DFT results

| Formula | Space group | Theory | Average volume per atom [Å3/atom] |
|---|---|---|---|
| tetragonal Au$_{3}$Mg$_{4}$ | I4/mmm | GGA-PBEsol | 17.8 |